Computed values

Ac3ScP2N6 (P-3m1)
functional: DFT-r2SCAN
density-of-states mass of conduction electrons: 1.0 m_0
effective DOS N$_{c}$ (T = 300 K): 2.6e+19 per cm³
splitting between the lowest and second-lowest conduction bands: 1.06 eV
m$_{h}$: 1.7 m_0
m$_{dh}$*: 2.2 m_0
effective density of states in the valence band at 300 K: 8.3e+19 per cm³

Na$_{2}$NbSe$_{3}$ (P-1)
functional: DFT-r2SCAN
density-of-states mass of conduction electrons: 4.3 m_0
effective DOS N$_{c}$ (T = 300 K): 2.2e+20 per cm³
splitting between the lowest and second-lowest conduction bands: 0.15 eV
m$_{h}$: 3.1 m_0
m$_{dh}$*: 6.9 m_0
effective density of states in the valence band at 300 K: 4.6e+20 per cm³

Si(NH$_{3}$)$_{2}$F$_{4}$ (P2$_{1}$/c)
functional: r²SCAN+rVV10
density-of-states mass of conduction electrons: 0.56 m_0
effective DOS N$_{c}$ (T = 300 K): 1.1e+19 per cm³
splitting between the lowest and second-lowest conduction bands: 2.28 eV
m$_{h}$: 3.7 m_0
m$_{dh}$*: 4.6 m_0
effective density of states in the valence band at 300 K: 2.5e+20 per cm³

TiNb(PO$_{4}$)$_{3}$ (R3c)
functional: DFT-r2SCAN
density-of-states mass of conduction electrons: 12 m_0
effective DOS N$_{c}$ (T = 300 K): 1e+21 per cm³
splitting between the lowest and second-lowest conduction bands: 0.00 eV
m$_{h}$: 5.2 m_0
m$_{dh}$*: 5.6 m_0
effective density of states in the valence band at 300 K: 3.3e+20 per cm³